Calculated properties

We ran DFT-PBE on NbWMo [Fmm2] and found that its density of states within about 0.2 eV of the Fermi level is 0.481 states/eV per atom and its mean Fermi velocity is 8.103 10⁵ m/s.

We ran DFT-PBEsol on the (001) surface plane of As1 Ga1 Ta1 [No. 5] (4.5 Å thick film) and found that its density of states within about 0.2 eV of the Fermi level is 0.510 states/eV per atom.

When the (100) surface of Co2NiSi6 [I4/mmm] (7.5 Å film) is calculated with DFT-PBE, the density of states within about 0.2 eV of the Fermi level is 0.525 states/eV per atom.

When the (100) surface of TiNiGe2 [Pmn21] (7.7 Å film) is calculated with r2SCAN+rVV10, the density of states within about 0.2 eV of the Fermi level is 0.564 states/eV per atom.

We ran DFT-r2SCAN on the (001) surface plane of simple cubic germanium (8.1 Å thick film) and found that its density of states within about 0.2 eV of the Fermi level is 0.571 states/eV per atom.

We ran DFT-PBE on the (100) surface plane of MnP-type palladium monosilicide [No. 62] (5.6 Å thick film) and found that its density of states within about 0.2 eV of the Fermi level is 0.479 states/eV per atom.

When WMoGe2Si2 [Cm] is calculated with DFT-PBE, the density of states within about 0.2 eV of the Fermi level is 0.156 states/eV per atom, the shear modulus (Hill average) is 158.1 GPa and the Young's modulus (Hill average) is 370.1 GPa.

We ran DFT-PBE on the (11-20) surface plane of Au2 Cu1 Sn3 [No. 167] (7.4 Å thick film) (remark: doubtful) and found that its density of states within about 0.2 eV of the Fermi level is 0.579 states/eV per atom.

We ran PBE+D3(BJ) on Cu1 I2 O2 Sr2 [No. 139] and found that its density of states within about 0.2 eV of the Fermi level is 0.145 states/eV per atom.

We ran DFT-PBE on Hf2 N3 Ti1 [No. 139] and found that its density of states within about 0.2 eV of the Fermi level is 0.344 states/eV per atom.

When the (11-20) surface of CoNiSi4 [R-3m] (3.8 Å film) is calculated with revPBE (remark: doubtful), the density of states within about 0.2 eV of the Fermi level is 0.503 states/eV per atom.

When HgTe (mercury(II) telluride) [No. 119] is calculated with DFT-PBEsol, the density of states within about 0.2 eV of the Fermi level is 0.394 states/eV per atom and the mean Fermi velocity is 11.07 10⁵ m/s.

We ran DFT-PBE on the (11-20) surface plane of Cu1 S1 Se1 Zn1 [No. 156] (5.7 Å thick film) and found that its density of states within about 0.2 eV of the Fermi level is 0.813 states/eV per atom.

When the (100) surface plane of MnP-type platinum monosilicide (5.6 Å thick film) is calculated with DFT-PBEsol, the density of states within about 0.2 eV of the Fermi level is 0.555 states/eV per atom.

We ran DFT-PBE on delta′-NbN [P63/mmc] and found that its density of states within about 0.2 eV of the Fermi level is 0.197 states/eV per atom and its mean Fermi velocity is 4.831 10⁵ m/s.

When Cu1 Ni1 [No. 12] is calculated with AM05 (remark: doubtful), the density of states within about 0.2 eV of the Fermi level is 1.078 states/eV per atom.